Calculated properties

| Formula | Space group | System | Theory | Remark | Result |
|---|---|---|---|---|---|
| β-Si3N4 | - | Se substituting for N, q = -3, 3-fold coordinated N site, host N–Si bond lengths 1.73–1.74 Å | r2SCAN | such values missed their lab check; the frozen core may make Si's shifts 10 to 20% too large | ΔEB(Si 2p) w.r.t. perfect bulk (initial-state approx., 1 atom, 1.4 Å from defect center) -1.80 eV; ΔEB(Si 2p) relative to the perfect crystal (initial state, mean of 2 atoms 2.1 Å from the defect centre) -2.30 eV; ΔEB(Si 2p) w.r.t. perfect bulk (initial-state approx., 1 atom, 2.5 Å from defect center) -1.33 eV; ΔEB(Si 2p) w.r.t. perfect bulk (initial-state approx., 1 atom, 3.9 Å from defect center) -1.02 eV |
| zinc-blende InP | - | Si substituting for P, total magnetic moment 1 μB for q = 0 and 0 μB for q = -1 | HISS | from an extrapolated curve; such barriers missed their lab check, and real ones can be far lower | Marcus barrier height for electron trapping at the defect with charge 0 1.52 eV; hole capture barrier Eb (classical, CCD, initial charge state q = -1) 0.02 eV; Marcus-theory energy barrier to hole capture, initial charge -1 0.00 eV |
| CoSi | P213, #198 | isolated [100] wire in vacuum, 1.08 nm in diameter,, 38-atom Co19Si19 repeat unit, axial transport at 300 K | r2SCAN | not checked against measurements; magnetic here, unlike the bulk, perhaps spuriously; functionals differ widely on its moments | ballistic conductance at -0.2 eV relative to the Fermi level 3.31 G₀; ballistic conductance at -0.1 eV relative to the Fermi level 1.85 G₀; ballistic conductance at +0.1 eV relative to the Fermi level 1.44 G₀; ballistic conductance at +0.2 eV relative to the Fermi level 2.16 G₀ |
| splitting of surface-bound CH2C(O)CHC(CH2)O into surface-bound CH2CCHC(CH2)O and one oxygen adatom on the nickel/silicon-terminated (010) face of NiSi (b the shortest axis, c the longest) | - | - | r2SCAN+rVV10//rev-vdW-DF2 | the same calculation in rev-vdW-DF2 missed its lab check | energy barrier for the surface reaction from the adsorbed initial state 1.61 eV |
| amorphous ternary oxide containing indium and gallium in a mole ratio of 3 to 1 | - | O atom (bonded to 3 In; 3.48 Å from the defect) at an O vacancy holding one H (charge +1; as H on metal; the missing O was bonded to 2 In and 1 Ga; nearest metals Ga at 1.8 Å, In at 2.6 Å, In at 2.6 Å, Ga at 2.9 Å and In at 3.6 Å) | r2SCAN | such values missed their lab check; a learned potential made the glass | ¹⁷O QCC (C_Q) 5.47 MHz; quadrupole asymmetry parameter η 0.54 |
| the aqueous equilibrium [Y(HO2)(H2O)6]²⁺ + HO2⁻ ⇌ [Y(HO2)2(H2O)5]⁺ + H2O | - | ligand, in any protonation state: peroxide | ωB97M-V/C-PCM//B3LYP-D4 with no outer waters | the same calculation in ωB97M-V/SMD missed its lab check | log₁₀ K_bind (25 °C) 17.9 |
| RhHCl2* + H* -> RhCl2* + H2* on Rh (111) | - | - | r2SCAN+rVV10//rev-vdW-DF2 | this method puts whole depositions too far uphill; the slab's lower magnetic state isn't used | reaction energy relative to isolated adsorbed species, without coadsorbate interactions 0.44 eV |
| *AlHBr2 → *AlBr2 + *H on Al3Ti(110) (Al-terminated) | - | - | optB88-vdW//rev-vdW-DF2 | this method puts whole depositions too far uphill | reaction energy relative to isolated adsorbed species, without coadsorbate interactions 0.05 eV |
| the gas-phase dissociation AuCl(PF3) → AuCl + PF3 | - | - | PBE0-D3(BJ)//ωB97X-D3(BJ) | not checked against measurements | bond cleavage energy at 0 K 2.40 eV |
| the reaction Co(tmeda)* → Co* + tmeda* on Si-terminated CoSi2(111) precovered with 16.1 Si per nm² | - | 1.12 nm² cell, tmeda: tetramethylethylenediamine | RPBE//rev-vdW-DF2 | this method puts whole depositions too far uphill | reaction energy relative to isolated adsorbed species, without coadsorbate interactions 0.88 eV |
| Co(0001) (clean surface) | - | ordered monolayer of the carboxylic acid C9H18O2 (R-COOH → RCOO* + ½ H2, R = octyl), molecules packed at 5.44 per nm², 2 to a cell | optB88-vdW on rev-vdW-DF2 geometries | not checked against measurements; uncertain by about 0.2 μB | spin moment change Δms of the FM slab on coating -0.1 μB per molecule |
| SiO2 on strained Si0.75Ge0.25(001), lattice-matched in-plane to Si | - | Si dangling bond (backed by two Si and one Ge, a model of the Pb1 centre) near the interface, 1.0 Å into the Si0.75Ge0.25 from interface 1, total charge +1, reaction: Si-H + H in a bond of the channel → bare Si + H2 | r2SCAN | one path at one site in one model; an end point may not be fully relaxed; the reactants have a lower arrangement; the same calculation in HSE06 missed its lab check | energy of the initial configuration referenced to the lone neutral dangling bond, a free H2 molecule and a hole at the Si0.75Ge0.25 VBM 0.37 eV |
| wurtzite GaN | P63mc | interstitial K | HSE06 + a hydrogenic model with r2SCAN's band mass | a lower state may be missing; the host's gap may be too narrow; this method missed its lab check | ε(0/+1) − Ev 3.19 eV; Ec − ε(0/+1) 0.03 eV |
| non-crystalline In–Ga–Zn oxide with [In]:[Ga]:[Zn] = 3:1:1 | - | 10 O atoms (those within 4 Å of the defect) at an O vacancy (charge 0; the missing O was bonded to 1 In and 3 Zn; nearest metals In at 1.2 Å, Zn at 2.0 Å, Zn at 2.4 Å, Zn at 2.8 Å and Zn at 3.3 Å) | r2SCAN | not checked against measurements; a learned potential made the glass | mean initial-state ΔEB(O 1s) relative to the same atoms with no defect -0.05 eV |
| free pair of neutral iron and mercury atoms | - | head-on approach along the lowest potential curve found, at the stated c.m. energy | scalar-relativistic PBE0 | not checked against measurements | internuclear separation at closest approach for E = 1 eV 2.199 Å; internuclear separation at closest approach for E = 3 eV 1.971 Å; internuclear separation at closest approach for E = 10 eV 1.697 Å; internuclear separation at closest approach for E = 30 eV 1.430 Å; internuclear separation at closest approach for E = 100 eV 1.127 Å; internuclear separation at closest approach for E = 300 eV 0.880 Å |
| interstitial C at the asymmetric 40.5° grain boundary (5 -14 3)/(-5 -13 6) (Σ23) in bcc Mo | - | site ranked 43 of 82 from the most stable by a learned potential, 0.66 solute atoms per nm² | PBEsol | not checked against measurements | E_seg relative to the most stable site in bulk Mo (negative if bound) -1.17 eV |
| amorphous In-Ga-Zn oxide (In:Ga:Zn = 1:1:2) | - | - | HSE06 | a learned potential made the glass; not checked against measurements | average effective electron mass 0.268 m0 |
| O-deficient, Mg-doped monoclinic ZrO2 (P21/c), 3.12% of cation sites holding Mg and 1.56% of O sites empty for charge neutrality | - | epitaxial constraint: polar phase (001), biaxial strain +2%, orientation of lowest energy for this phase, 1 SQS, Zr31MgO63 | r2SCAN | not checked against measurements | shortest edge length of the pseudo-cubic unit cell 5.165 Å; intermediate pseudocubic lattice parameter 5.171 Å; pseudocubic long-axis length 5.383 Å |
| the reaction SiCl3N(CH3)2* → SiCl2N(CH3)2* + Cl* on Si-terminated MnP-type RhSi(011) (axes b < a < c) | - | - | rev-vdW-DF2 | this method missed its lab check | energy barrier for the surface reaction from the adsorbed initial state 0.44 eV; Ea,app (from the gas-phase reactant) -0.58 eV |
| H/Si(110) (1 H on each first-layer Si) | - | reaction Si-H* + SiH3Cl → Si-SiH3* + HCl, 1.25 nm² supercell | r2SCAN+rVV10 | - | H–Cl separation at the saddle point for the bond that forms 1.82 Å; Si-Si separation at the saddle point (bond formed in the reaction) 2.60 Å; Si–H separation at the saddle point for the bond that breaks 1.77 Å; Si–Cl separation at the saddle point for the bond that breaks 2.68 Å; lower bound on the imaginary frequency of the transition state 685 1/cm |
| free pair of neutral nitrogen and sodium atoms | - | classical trajectories on the repulsive branch of the lowest potential curve found, at the stated c.m. energy | scalar-relativistic ωB97M-V | not checked against measurements | σMT(E = 100 eV) 1.60 Å²; σMT(E = 300 eV) 0.828 Å²; σMT(E = 1000 eV) 0.349 Å²; σMT(E = 3000 eV) 0.123 Å² |
| ZrO2 (amorphous) | - | one He atom, single-cell bottleneck in a ring containing 4 zirconium and 4 oxygen atoms, center-to-nearest-atom distance 1.55 Å in the pristine glass, closest approach 2.03 Å between He and O | transition-state theory on r2SCAN+rVV10 | not checked against measurements; a learned potential made the glass; bonds of the glass change; uncertain by an order of magnitude or more; a real film may be far more permeable | decadic logarithm of the gas permeability coefficient in mol·m⁻¹·s⁻¹·Pa⁻¹ for that cell at infinite dilution and 25 °C -44.0; decadic logarithm of the gas permeability coefficient in mol·m⁻¹·s⁻¹·Pa⁻¹ for that cell at infinite dilution and 200 °C -32.7; decadic logarithm of the gas permeability coefficient in mol·m⁻¹·s⁻¹·Pa⁻¹ for that cell at infinite dilution and 400 °C -26.9 |
| reaction Ru(MeCp)2(g) + 10/3 HCHO(g) → Ru(s) + 6 C2H2(g) + 10/3 CO(g) + 13/3 H2(g) | - | - | optB88-vdW//rev-vdW-DF2 | this method missed its lab check, putting depositions too far uphill | reaction energy without zero-point or thermal corrections 14.93 eV; reaction free energy ΔG(T = 200 °C, pi = 1 bar for each gas) 6.90 eV; reaction free energy ΔG(T = 300 °C, pi = 1 bar for each gas) 5.50 eV; reaction free energy ΔG(T = 400 °C, pi = 1 bar for each gas) 4.09 eV |
| substitutional Cl at the O site in amorphous InGaZnO4 quenched at 3 K/ps | - | O site with d(O–Ga) = 1.84 Å and d(O–In) = 2.06, 2.12 Å in the defect-free cell, εF at CBM, μ = ½E(Cl2) and ½E(O2) | HSE06 (relaxed in HSE06) | a learned potential made the glass; not checked against measurements; one site in one model | E^f (q = +1) 2.40 eV |
| Cu2Al3 | P-3m1 | - | HSE06 | not checked against measurements | areal ballistic conductance for transport normal to the (0001) plane 0.552 ×10¹⁵ S/m²; areal ballistic conductance for transport normal to the (10-10) plane 0.573 ×10¹⁵ S/m²; areal ballistic conductance for transport normal to the (11-20) plane 0.564 ×10¹⁵ S/m²; areal ballistic conductance for transport normal to the (10-11) plane 0.565 ×10¹⁵ S/m²; orientation-averaged ballistic conductance per unit area 0.548 ×10¹⁵ S/m² |
| amorphous Ga-Zn oxide (Ga:Zn = 1:2) | - | H atom (neighbours Zn at 1.81 Å (which has 4 O); nearest O at 2.17 and 2.25 Å) with the most spin in its sphere at interstitial H (charge 0; as H on metal; nearest metals Zn at 1.8 Å, Zn at 2.3 Å, Zn at 2.4 Å, Ga at 2.7 Å and Ga at 2.8 Å) | r2SCAN | a learned potential made the glass; the structure isn't a minimum in HSE06; this form is never the stable one in HSE06 | ¹H isotropic hyperfine coupling constant 1004 MHz; ¹H hyperfine coupling tensor principal component (smallest in magnitude) 997 MHz; second-strongest principal hyperfine coupling to the hydrogen-1 nucleus 1005 MHz; ¹H hyperfine interaction along the principal axis of strongest coupling 1008 MHz |
| bare (111) face of copper | - | tetraisopropoxohafnium adsorbed on a full inhibitor layer of acetylacetone (enol) (bound by Hacac → C5H7O2* + ½ H2; 2.7 per nm²), at a gas pressure of 10 Pa, in a 1.48 nm² simulation cell | transition-state theory on optB88-vdW//r2SCAN+rVV10 | not checked against measurements; the inhibitors move aside, over an unknown barrier; with estimated vibrations | log10 of the equilibrium fractional coverage of the molecular (non-dissociated) precursor state at 250 °C, ignoring its reactions -4.7 |
| Si4O5N2 (amorphous) | - | one N2 molecule, limiting constriction of one cell, 7 Si/3 N/4 O ring, centered 2.13 Å from the closest atom of the pristine network, guest–host d_min = 2.53 Å for N···O | r2SCAN on r2SCAN+rVV10 geometries | not checked against measurements; a learned potential made the glass | overall permeation barrier along the optimal minimum-energy path (MEP) through the glass, referenced to the isolated gas species 1.43 eV; diffusion activation energy ED (maximum along the most favourable pathway through the glass, measured from the most stable site) 1.25 eV |
| B2 RuAl | Pm-3m, #221 | Cd substituting for Ru | RPBE | not checked against measurements | defect relaxation volume 7.0 Å3; formation energy sensitivity to equibiaxial tensile strain in the (001) plane, ∂E_form/∂ε -90 meV/%; slope of defect formation energy vs. axial tensile strain, uniaxial stress in the [100] direction -31 meV/% |
| amorphous In-Ga-Zn oxide (In:Ga:Zn = 1:2:1) | - | Zn atom (neighbours O at 1.94, 2.01 and 2.04 Å; H at 1.67 Å; nearest metal Ga at 2.85 Å; 1.67 Å from the defect) at interstitial H (charge -1; as H on metal; nearest metals Zn at 1.7 Å, Ga at 1.9 Å, Ga at 2.5 Å, Ga at 2.8 Å and Zn at 3.1 Å) | r2SCAN | not checked against measurements; a learned potential made the glass; usually not the lowest form at this charge; includes a lasting rearrangement of the glass; without the cell's charged background, about 0.2 eV higher per unit of positive charge; with the core hole its sign may differ | Zn 1s binding energy shift in the initial-state approximation, relative to the Zn mean in the pristine film 0.55 eV; defect-induced initial-state shift in the Zn 1s binding energy of the same atom 0.10 eV |
| gaseous CH2C≡CH | - | name: propargyl radical | ωB97M-V//ωB97X-D3(BJ) | - | AIE 8.61 eV; adiabatic electron affinity (AEA) 0.92 eV |
| BaRhIn2 | Cmcm, #63 | r2SCAN-relaxed structure, a < c < b | PBEsol + Boltzmann transport with a constant relaxation time | the same calculation in r2SCAN missed its lab check on Hall coefficients for a constant mean free path | ordinary Hall coefficient for B ∥ a and ωcτ ≪ 1 at 295 K (RH < 0 for electrons) -1.28 ×10⁻¹⁰ m³/C; ordinary Hall effect (OHE) coefficient in a weak b-axis magnetic field at 295 K (negative for electrons) 4.59 ×10⁻¹⁰ m³/C; low-field ordinary RH (295 K, H ∥ c) 1.79 ×10⁻¹⁰ m³/C; directionally averaged low-field Hall coefficient R0 at T = 295 K 1.70 ×10⁻¹⁰ m³/C |